Computed values

We ran r2SCAN shifted to the HSE06 gap on Rb4MgPu3O12 [Im-3m] and found that its long-wavelength index of refraction is 2.33, its electronic contribution to the dielectric constant is 5.43, its refractive index at 589 nm is 2.88, its photon energy at which the direct absorption coefficient reaches 1 μm⁻¹ is 2.27 eV, its calculated absorption onset relative to the band gap is 0.24 eV and its photon energy at which the direct absorption coefficient reaches 10 μm⁻¹ is 2.29 eV.
We ran r2SCAN shifted to the HSE06 gap on Li4Np3S8 [R-3m] and found that its long-wavelength index of refraction is 2.30, its electronic contribution to the dielectric constant is 5.28, its refractive index at 589 nm is 2.46, its long-wavelength birefringence is 0.224, its Δn at 589 nm is 0.322 and its photon energy at which the direct absorption coefficient reaches 1 μm⁻¹ is 2.53 eV.
When GdAt2Br [C2/m] is calculated with r2SCAN+rVV10 shifted to the HSE06 gap, the long-wavelength index of refraction is 2.06, the electronic contribution to the dielectric constant is 4.25, the refractive index at 589 nm is 2.15, the long-wavelength birefringence is 0.093, the Δn at 589 nm is 0.115 and the Abbe number is 17.
We ran r2SCAN shifted to the HSE06 gap on AgSc(SeO4)2 [C2/m] and found that its long-wavelength index of refraction is 1.77, its electronic contribution to the dielectric constant is 3.14, its refractive index at 589 nm is 1.80, its long-wavelength birefringence is 0.046, its Δn at 589 nm is 0.050 and its Abbe number is 39.
When scheelite SrWO4 [I41/a] is calculated with r2SCAN shifted to the HSE06 gap, the long-wavelength index of refraction is 1.91, the electronic contribution to the dielectric constant is 3.64, the refractive index at 589 nm is 1.94, the long-wavelength birefringence is 0.031, the Δn at 589 nm is 0.032 and the Abbe number is 41. Experiment gives it a refractive index of 1.8618 (at 589 nm, in the basal plane).
When NaCeSiS4 [P2_1/m] is calculated with r2SCAN shifted to the HSE06 gap, the long-wavelength index of refraction is 2.03, the electronic contribution to the dielectric constant is 4.11, the refractive index at 589 nm is 2.07, the long-wavelength birefringence is 0.059, the Δn at 589 nm is 0.066 and the Abbe number is 33.
When Rb4NaH5 [R-3m] is calculated with r2SCAN shifted to the HSE06 gap, the long-wavelength index of refraction is 1.63, the electronic contribution to the dielectric constant is 2.64, the refractive index at 589 nm is 1.68, the long-wavelength birefringence is 0.003, the Δn at 589 nm is 0.006 and the Abbe number is 16.
We ran r2SCAN shifted to the HSE06 gap + spin-orbit coupling on LuSAt [Pmmn] and found that its long-wavelength index of refraction is 2.34, its electronic contribution to the dielectric constant is 5.45, its refractive index at 589 nm is 2.52, its long-wavelength birefringence is 0.190, its Δn at 589 nm is 0.279 and its photon energy at which the direct absorption coefficient reaches 1 μm⁻¹ is 2.68 eV.
When C11H20N2O4 [P-1] is calculated with r2SCAN+rVV10 shifted to the HSE06 gap, the long-wavelength index of refraction is 1.63, the electronic contribution to the dielectric constant is 2.65, the refractive index at 589 nm is 1.64, the long-wavelength birefringence is 0.035, the Δn at 589 nm is 0.036 and the Abbe number is 70.
We ran r2SCAN+rVV10 shifted to the HSE06 gap on (NO2)2(S3O10) [Cc] and found that its long-wavelength index of refraction is 1.63, its electronic contribution to the dielectric constant is 2.64, its refractive index at 589 nm is 1.65, its long-wavelength birefringence is 0.239, its Δn at 589 nm is 0.253 and its Abbe number is 43.
We ran r2SCAN+rVV10 shifted to the HSE06 gap on NaPuGe2Br8 [P2/m] and found that its long-wavelength index of refraction is 2.04, its electronic contribution to the dielectric constant is 4.18, its refractive index at 589 nm is 2.11, its long-wavelength birefringence is 0.050, its Δn at 589 nm is 0.065 and its photon energy at which the direct absorption coefficient reaches 1 μm⁻¹ is 3.13 eV.
When Ac2MgMnO6 [Fm-3m] is calculated with r2SCAN+U shifted to the HSE06 gap, the long-wavelength index of refraction is 2.16, the electronic contribution to the dielectric constant is 4.64, the refractive index at 589 nm is 2.21, the Abbe number is 28, the photon energy at which the direct absorption coefficient reaches 1 μm⁻¹ is 4.24 eV and the calculated absorption onset relative to the band gap is 0.35 eV.
When Ba3Y2Cu2PtO10 [C2/m] is calculated with r2SCAN shifted to the HSE06 gap, the long-wavelength index of refraction is 2.05, the electronic contribution to the dielectric constant is 4.21, the refractive index at 589 nm is 2.10, the long-wavelength birefringence is 0.115, the Δn at 589 nm is 0.140 and the Abbe number is 28.
We ran r2SCAN shifted to the HSE06 gap on K3AcPu2O9 [P3m1] and found that its long-wavelength index of refraction is 2.09, its electronic contribution to the dielectric constant is 4.36, its refractive index at 589 nm is 2.20, its long-wavelength birefringence is 0.010, its Δn at 589 nm is 0.011 and its photon energy at which the direct absorption coefficient reaches 1 μm⁻¹ is 2.90 eV.
When moschelite (HgI) [I4/mmm] is calculated with r2SCAN+rVV10 shifted to the HSE06 gap, the long-wavelength index of refraction is 2.75, the electronic contribution to the dielectric constant is 7.56, the refractive index at 589 nm is 3.19, the long-wavelength birefringence is 1.020, the Δn at 589 nm is 1.631 and the photon energy at which the direct absorption coefficient reaches 1 μm⁻¹ is 2.63 eV.
We ran r2SCAN shifted to the HSE06 gap on ZrOSe [P4/nmm] and found that its long-wavelength index of refraction is 3.25, its electronic contribution to the dielectric constant is 10.5, its refractive index at 589 nm is 3.79, its long-wavelength birefringence is 0.039, its Δn at 589 nm is 0.110 and its photon energy at which the direct absorption coefficient reaches 1 μm⁻¹ is 1.87 eV.
We ran r2SCAN shifted to the HSE06 gap on Cs2NaMn(CN)6 [P2_1/c] and found that its long-wavelength index of refraction is 1.63, its electronic contribution to the dielectric constant is 2.65, its refractive index at 589 nm is 1.65, its long-wavelength birefringence is 0.012, its Δn at 589 nm is 0.014 and its photon energy at which the direct absorption coefficient reaches 1 μm⁻¹ is 2.68 eV.
We ran r2SCAN+rVV10 shifted to the HSE06 gap on TlSbBr4 [C2/c] and found that its long-wavelength index of refraction is 2.24, its electronic contribution to the dielectric constant is 5.02, its refractive index at 589 nm is 2.38, its long-wavelength birefringence is 0.217, its Δn at 589 nm is 0.284 and its Abbe number is 12.
When Ba2CaTeO6 [Fm-3m] is calculated with r2SCAN shifted to the HSE06 gap, the long-wavelength index of refraction is 1.88, the electronic contribution to the dielectric constant is 3.54, the refractive index at 589 nm is 1.91, the Abbe number is 49, the photon energy at which the direct absorption coefficient reaches 1 μm⁻¹ is 5.91 eV and the calculated absorption onset relative to the band gap is 0.69 eV.
We ran r2SCAN shifted to the HSE06 gap on Cd(SH)Cl [Pmn2_1] and found that its long-wavelength index of refraction is 2.02, its electronic contribution to the dielectric constant is 4.07, its refractive index at 589 nm is 2.08, its long-wavelength birefringence is 0.018, its Δn at 589 nm is 0.025 and its Abbe number is 20.
When Ge3F8 [P2_1/c] is calculated with r2SCAN+rVV10 shifted to the HSE06 gap, the long-wavelength index of refraction is 1.66, the electronic contribution to the dielectric constant is 2.74, the refractive index at 589 nm is 1.68, the long-wavelength birefringence is 0.038, the Δn at 589 nm is 0.042 and the Abbe number is 39.
When ZnIn2SnF6 [R-3] is calculated with r2SCAN shifted to the HSE06 gap, the long-wavelength index of refraction is 2.21, the electronic contribution to the dielectric constant is 4.89, the refractive index at 589 nm is 2.48, the long-wavelength birefringence is 0.634, the Δn at 589 nm is 1.018 and the photon energy at which the direct absorption coefficient reaches 1 μm⁻¹ is 2.91 eV.
We ran r2SCAN+U shifted to the HSE06 gap on LaY3Ti4O12 [Pm] and found that its long-wavelength index of refraction is 2.23, its electronic contribution to the dielectric constant is 4.98, its refractive index at 589 nm is 2.47, its long-wavelength birefringence is 0.097, its Δn at 589 nm is 0.267 and its photon energy at which the direct absorption coefficient reaches 1 μm⁻¹ is 2.33 eV.
We ran r2SCAN shifted to the HSE06 gap on Sr3EuZr4O12 [Pm] and found that its long-wavelength index of refraction is 2.04, its electronic contribution to the dielectric constant is 4.18, its refractive index at 589 nm is 2.31, its long-wavelength birefringence is 0.010, its Δn at 589 nm is 0.063 and its photon energy at which the direct absorption coefficient reaches 1 μm⁻¹ is 2.07 eV.